| formula | case | functional | Wiberg index of the scissile Si–N bond to the leaving group | net atomic charge of the silicon centre from intrinsic atomic orbitals [e] | partial charge on the leaving nitrogen from intrinsic atomic orbital analysis [e] | new-bond Si–F Wiberg index |
|---|---|---|---|---|---|---|
| intermediate in the aqueous cleavage of the Si-N bond of Si(NH2)3-NH2 (a cluster model of silicon nitride) by HF | 6 further explicit waters, etchant at 1 mol/L, associative path; at this point: adduct | ωB97M-V/SMD//B3LYP-D4 | 0.42 | 1.77 | -0.78 | 0.48 |